{"formula": "Sc4WRu5", "sg": "P4/mmm", "case": "(110) surface, 6.6 Å film", "xc": "PBEsol", "remark": "doubtful", "average DOS within approximately ±0.2 eV of the Fermi level [states/eV per atom]": 1.022}